Calculated properties

Formula; Symmetry; Case; Functional; Remark; Result
an isolated pair of neutral N atoms; -; lowest electronic state found, relative to the separate atoms; scalar-relativistic ωB97M-V; not checked against measurements; "E_int at R = 0.25 Å 761.1 eV; E_int at R = 0.3 Å 519.5 eV; E_int at R = 0.35 Å 374.2 eV; E_int at R = 0.4 Å 274.0 eV; E_int at R = 0.45 Å 196.9 eV; E_int at R = 0.5 Å 138.3 eV"
ZrO2 with the monoclinic P21/c structure, Ga acceptors on 6.25% of the cation sublattice, O-site vacancies (1.56%) providing charge compensation; -; clamped to the polar phase's (001) plane at +3% biaxial strain, in its own lowest orientation, one quasi-random Zr30Ga2O63 cell; r²SCAN+rVV10; -; "mean Bader net atomic charge on gallium 1.99 e; mean Bader net atomic charge on zirconium 2.68 e; mean Bader net atomic charge on oxygen -1.34 e"
gas-phase reaction MoOCl3 → MoOCl2 + Cl; -; -; a collision-limit estimate on ωB97M-V//PBE0-D3(BJ); not checked against measurements; "log10 k_∞ (s⁻¹), upper bound, 200 °C -18.1; log10 k_∞ (s⁻¹), upper bound, 300 °C -12.1; log10 k_∞ (s⁻¹), upper bound, 400 °C -7.8"
Sc-doped wurtzite AlN with Sc on 16.7% of cation sites; -; (0001) film at 0% biaxial strain, one quasi-random Al40Sc8N48 cell; r²SCAN+rVV10; -; "effective coordination number around Al 4.0; average length of bonds to Al 1.898 Å; effective coordination number around Sc 4.0; average length of bonds to Sc 2.064 Å; effective coordination number around N 3.9; average length of bonds to N 1.915 Å"
SnO2:Mo (P42/mnm, 2.08% of Sn sites, [Mo] = 5.7×10²⁰ cm⁻³); -; periodic array of neutral dopants, at the undoped r2SCAN lattice; r2SCAN; "the same calculation in HSE06 missed its lab check; dopant states pin the Fermi level, so the carrier count is an estimate"; [m_opt(SOC) − m_opt(no SOC)]/m_opt(no SOC) for the rigid-band pristine host with the same number of electrons 0.0 %
the reaction SiCl3I* → SiCl2I* + Cl* on Co/Si-terminated CoSi(100); -; -; RPBE//rev-vdW-DF2; not checked against measurements; ΔE_rxn (species adsorbed separately) -1.32 eV
single Ti atom on suspended single-layer 1H-MoS2 with one V_S in the top face; -; -; RPBE on r²SCAN+rVV10 geometries; "the same calculation in r2SCAN+rVV10 missed its lab check; the top is a crossing of two electronic states"; "transition-state energy relative to the isolated atom, for passage through the sheet 0.13 eV; energy change from an adatom on the pristine sheet to the transition state for crossing the sheet 2.21 eV"
reaction cyclo[CCCHCHCH]* → CCHCHCHC* on Al-terminated γ-TiAl(110); -; -; rev-vdW-DF2; not checked against measurements; ΔE_rxn (species adsorbed separately) -0.48 eV
C5H10NO4⁺ = C5H9NO4 + H⁺ in aqueous solution; -; ligand, in any protonation state: L-glutamate; r²SCAN-D4/SMD//B3LYP-D4 with no outer waters and a literature proton hydration energy; "the same calculation in ωB97M-V/SMD missed its lab check; the method's mean absolute error on like measurements is 3.4 log units"; acid dissociation constant (pKa) at 25 °C 1.8
additional O atom in a-Ta75Si25; -; mean over cells; r2SCAN; "not checked against measurements; the glass itself settled at a site, which makes this unsure; a learned potential made the glass"; "zero-point correction to the solution energy at the most stable site (from triplet O2 gas) 0.04 eV; zero-point correction to the activation energy of diffusion -0.02 eV"
amorphous InGaZnO4; -; "O atom (bonded to 2 In and 2 Ga; 3.83 Å from the defect) at interstitial H (charge -1; as H on metal; nearest metals Ga at 1.8 Å, In at 1.9 Å, Ga at 2.7 Å, Zn at 3.0 Å and In at 3.1 Å)"; LAK on r²SCAN geometries; "such values missed their lab check; a learned potential made the glass; usually not the lowest form at this charge"; ¹⁷O quadrupolar coupling constant C_Q -2.81 MHz
amorphous TiO2 surface bearing 4.1 OH groups per nm²; -; "reaction O-H* + Ru(tmm)(CO)3 → O-Ru(CO)3(tmm·H)* (Ru(tmm)(CO)3 = tricarbonyl(trimethylenemethane)ruthenium) at a full inhibitor layer of aniline (bound by aniline + OH* → C6H6N* + H2O; 2.7 per nm²), less one molecule per cell,, 1.46 nm² cell"; HSE06-D3(BJ)//r²SCAN+rVV10; "not checked against measurements; one patch of a glass that a learned potential made"; reaction energy with the products still adsorbed, referenced to the separated reactants -0.95 eV
reactant complex of the gas-phase abstraction Ru(EtCp)2 + OH → Ru(cyclo[C(CHCH3)CHCHCHCH])(EtCp) + H2O; -; doublet; PBE0-D3(BJ)//ωB97X-D3(BJ); not checked against measurements; relative enthalpy ΔH at 298 K (isolated reactants taken as zero) -22.2 kJ/mol
CH2CHCH2O* → CH2CHCHO* + H* on Ru(0001); -; -; r²SCAN+rVV10//rev-vdW-DF2; the same calculation in rev-vdW-DF2 missed its lab check; intrinsic activation energy of the surface step, from the adsorbed reactant 0.49 eV
diffusion of the interstitial H along the Σ5 (310)[001] symmetric tilt grain boundary in rock-salt TiN; -; -; PBEsol; not checked against measurements; "migration barrier along [001] 1.00 eV; migration barrier along [1-30] 1.25 eV; minimum migration barrier over directions, relative to the bulk value 0.70 eV; migration barrier in the easiest direction minus the bulk's, plus the segregation energy -1.63 eV"
the product complex of the gas-phase ligand exchange AlH(CH3)2 + Si2H6 → AlH2(CH3) + CH3SiH2SiH3; -; singlet; PBE0-D3(BJ)//ωB97X-D3(BJ); not checked against measurements; relative enthalpy ΔH at 298 K (isolated reactants taken as zero) -29.7 kJ/mol
BaPd; Cmcm, orthorhombic; r2SCAN structure, axes a < c < b; r2SCAN; -; Sharvin conductance per unit area through the (111) plane 0.0867 ×10¹⁵ S/m²
V,N-codoped polar orthorhombic Hf0.5Zr0.5O2 (Pca2₁) with V on 6.25% of cation sites and N on 3.12% of anion sites; -; stress-free, one quasi-random Hf15Zr15V2O62N2 cell; r2SCAN; not checked against measurements; "isotropic aggregate bulk modulus, (K_V + K_R)/2 186 GPa; Hill-averaged shear modulus 99 GPa"
Zn interstitial in a-W2N; -; relaxed from the largest voids, mean over sites; r2SCAN; a learned potential made the glass; "q_Bader(Zn) at the lowest-barrier saddle point 0.52 e; volume of the Bader basin of Zn at the easiest hop's saddle 11.5 Å3; on-site magnetic moment of zinc at the saddle point of the lowest-activation-energy hop 0.0 μB; closest-atom distance from Zn at the transition state of the lowest-barrier diffusion hop 2.02 Å"
an adlayer of OH on Si-terminated NiSi2(111); -; 1.15 nm² cell; optB88-vdW//rev-vdW-DF2; "not checked against measurements; the surface itself rearranges"; "average formation energy per adsorbate at a coverage of 9.5 nm⁻², relative to gas-phase H2O and H2 -1.12 eV; average formation energy per adsorbate at a coverage of 11.3 nm⁻², relative to gas-phase H2O and H2 -1.10 eV"
F-terminated amorphous Al2O3 (7.2 F nm⁻²); -; Cl atom (bonded to Si, and to Al of the surface) of intact adsorbed SiH2Cl2, coverage 0.90 per nm²; PBEsol ΔSCF on r²SCAN+rVV10 geometries; "not checked against measurements; one small patch, and a learned potential made the glass; the surface is metastable, as it has a lower form"; ΔBE(Cl 2p3/2) vs. Cl bonded to Si in SiH2Cl2(g) 0.32 eV
a free-standing (111) film of 5 cation layers cut from monoclinic (P21/c) HfO2; -; at +3% biaxial strain, bare; r²SCAN+rVV10; not checked against measurements; "mean surface M–(μ_2-O) bond distance 2.03 Å; avg. Bader charge of surface O (CN = 2) -1.29 e; mean surface M–(μ_3-O) bond distance 2.14 Å; avg. Bader charge of surface O (CN = 3) -1.32 e; mean surface M–(μ_4-O) bond distance 2.23 Å; avg. Bader charge of surface O (CN = 4) -1.34 e"
TaSi2; P6422, hexagonal; (11-20) face, outer planes as cut: Si2/Ta2Si2/TaSi2/Si2 at depths of 0.0/0.1/1.3/2.4 Å; r²SCAN+rVV10//rev-vdW-DF2; not checked against measurements; surface energy γ 2.41 J/m2
wurtzite ZnO; P63mc; Ga on Zn's site next to a vacancy of Zn, charge +1, spin 1, about Cs symmetry, nucleus: O with 3 Zn at 2.00 to 2.01 Å, with the most spin, mean of 2 alike; r²SCAN on HSE06 geometries; -; "C_Q(¹⁷O) -7.05 MHz; ∫(ρ↑ − ρ↓) dV over the atom's Voronoi cell 0.581 electrons"
Ir(acac)3* → Ir(acac)2* + acac* on O-precovered Ir(111) (5.0 O/nm²); -; 1.61 nm² cell, acac: acetylacetonate; rev-vdW-DF2; "this method missed its lab check on clean surfaces' barriers; DFT didn't follow the whole path"; intrinsic activation energy of the surface step, from the adsorbed reactant 1.23 eV
Al(CH3CH(CH2)CH3)2(hfac) adsorbed on Al-terminated θ-CuAl2(001); -; hfac: hexafluoroacetylacetonate; r²SCAN+rVV10//rev-vdW-DF2; the same calculation in rev-vdW-DF2 missed its lab check; "ΔE_ads (negative for stable adsorption) -2.76 eV; reaction energy of formation from solid aluminum and the gases CH4, H2O, HF and H2 11.60 eV"
CNH* → CN* + H* on W(110); -; -; harmonic transition-state theory on rev-vdW-DF2; this method missed its lab check on barriers; "log10(k_f/s⁻¹) at 200 °C 4.2; log10(k_f/s⁻¹) at 300 °C 5.8; log10(k_f/s⁻¹) at 400 °C 6.9; 300 °C reverse rate constant per site at unit coverages, log10(k/s⁻¹) -2.3"
polar-oriented GaN with Si3N4 overlayers; -; "N atom (bonded to 1 H at 1.01 Å and 2 Si at 1.71 to 1.73 Å; 4.8 Å into the amorphous Si3N4 from the interface at the N face (000-1) of GaN) in a stack"; r²SCAN ΔSCF on HSE06 geometries; "atoms' shifts narrowly missed their lab check; one small model of the interface; includes this model's interface dipole"; ΔBE(N 1s) vs. the GaN interior mean 0.90 eV
isolated P⁰–Cd⁰ atom pair; -; lowest electronic state found, classical scattering by the repulsive part of the potential, by centre-of-mass energy; scalar-relativistic r²SCAN; not checked against measurements; "cross section for momentum transfer at an energy of 100 eV 3.81 Å²; cross section for momentum transfer at an energy of 300 eV 2.35 Å²; cross section for momentum transfer at an energy of 1000 eV 1.23 Å²; cross section for momentum transfer at an energy of 3000 eV 0.591 Å²"
Si(111) with each topmost Si atom capped by a single H; -; band of the bend of SiH bonded to three Si (6 modes per cell) at the reacting site after the step Si-H* + MoO2Cl2 → Si-MoO2Cl* + HCl, 1.2 nm² cell; PBEsol; "not checked against measurements; the product may have lower forms"; infrared intensity I_⊥ (per cell, field perpendicular to the surface plane) 0.2 km/mol
O on B's site beside Cl on N's site in free-standing monolayer h-BN; -; -; HSE06; "the same atoms are lower as another defect; depends on the cell's size; not checked against measurements"; association energy (neutral pair from neutral constituents, isolated defects minus complex) 5.28 eV
Al3Sc; Pm-3m; L12 structure, in shear on (111) along [11-2], other stresses relaxed; RPBE; the same calculation in r2SCAN missed its lab check; ideal shear strength (ISS) taken as the first peak in true stress 5.93 GPa